{"compound": "LaPd", "space_group": "Cmcm, #63", "method": "r²SCAN", "density [g/cm³]": 7.96, "energy above competing phases [meV/atom]": -62, "cohesive energy [eV/atom]": 4.86, "states at Fermi level [per eV per atom]": 0.71}
{"compound": "HfLi2SSe2", "space_group": "Immm, #71", "system": "neutral V_Se defect, Se-rich limit", "method": "r²SCAN+rVV10", "formation energy [eV]": 3.59}
{"compound": "BNNd", "space_group": "Cmcm, #63", "method": "r²SCAN", "formation energy [eV/atom]": -1.23}
{"compound": "stannite Cu2HgSiTe4", "method": "PBEsol", "density [g/cm³]": 6.59, "energy above competing phases [meV/atom]": 3, "states at Fermi level [per eV per atom]": 0.01, "experimental value": "density = 6.551 g/cm³ (stannite, 300 K, X-ray)"}
{"compound": "ordered CdSiSb1.5P0.5", "space_group": "C2, #5", "method": "r²SCAN", "bulk modulus [GPa]": 57}
{"compound": "Li2Ni12P7(10-10) surface", "space_group": "P-6, #174", "system": "slab: large", "method": "r²SCAN", "adsorption energy of F by r2SCAN [eV]": -1.26}
{"compound": "ZrTiAs", "space_group": "I4/mmm", "method": "r²SCAN", "elongation of the equilibrium shape": 1.09, "flatness of the equilibrium shape": 1, "mean surface energy of the equilibrium shape [J/m²]": 1.85, "formation energy of a 5 nm particle [eV per atom]": -0.842, "sphericity of the equilibrium shape": 0.95}
{"compound": "Ca8O16PbZn7", "space_group": "Cm, #8", "method": "r²SCANh", "calculated band gap [eV]": 2.62}
{"compound": "Ag2CdS2Se2Si(101) surface", "space_group": "C2, #5", "method": "r²SCAN", "surface energy [J/m2]": 0.39}
{"compound": "As2Fe2H2O10Pb", "space_group": "Cc, #9", "method": "r²SCAN+U", "bulk modulus [GPa]": 98}
{"compound": "V5SiC2", "space_group": "I4/mcm", "system": "dilute Nb solute", "method": "r²SCAN", "heat of solution of Nb [eV]": 0.15, "heat of solution of Nb at saturation [eV]": 0.72, "change of volume by one atom of Nb [Å³]": 5.0}
{"compound": "BaPd3Zn2", "space_group": "P6/mmm, #191", "method": "r²SCAN", "volume [Å³/atom]": 18.9}
{"compound": "Cr5W3", "space_group": "Amm2, #38", "method": "PBEsol", "mean energy of a set of vacancies [eV]": 2.69}
{"compound": "BC26Hf27", "space_group": "Fm-3m, #225", "system": "spin-restricted", "method": "r²SCAN", "volume [Å³/atom]": 12.5}
{"compound": "Sc3CuSi2", "space_group": "Pnma", "method": "r²SCAN+rVV10", "magnetic moment [μB/atom]": 0.00}
{"compound": "GeSeTe", "space_group": "P21/m, #11", "system": "neutral V_Ge defect", "method": "r²SCAN+rVV10", "change of the net moment by a vacancy [μB]": 0.00}
{"compound": "Ni4Sn2Sr(100) surface", "space_group": "I4/mcm, #140", "system": "spin-restricted", "method": "r²SCAN", "work function [eV]": 2.75}
{"compound": "CdCu2GeSe3Te", "space_group": "Cm, #8", "method": "r²SCAN+rVV10", "bulk modulus [GPa]": 63}
{"compound": "Ti3GeC2", "space_group": "P63/mmc", "method": "r²SCAN+rVV10", "bulk modulus [GPa]": 192, "experimental value": "bulk modulus = 179 GPa (anvil cell compression)"}
{"compound": "Au2CaMg4(100) surface", "space_group": "P42/mnm, #136", "method": "r²SCAN", "work function [eV]": 3.18}
{"compound": "GeNbNi", "space_group": "Pnma, #62", "method": "r²SCAN", "shear modulus [GPa]": 79, "Young's modulus [GPa]": 210}
{"compound": "Ga2SbSc5", "space_group": "I4/mcm, #140", "method": "r²SCAN+rVV10", "density [g/cm³]": 4.74, "energy above competing phases [meV/atom]": 9, "cohesive energy [eV/atom]": 4.48, "states at Fermi level [per eV per atom]": 0.82}
{"compound": "Ba(SCN)Cl", "space_group": "P21/m", "method": "r²SCAN", "calculated band gap [eV]": 4.50}
{"compound": "Cu2S5Sr2Zr", "space_group": "C2/m, #12", "method": "r²SCAN", "volume [Å³/atom]": 20.7}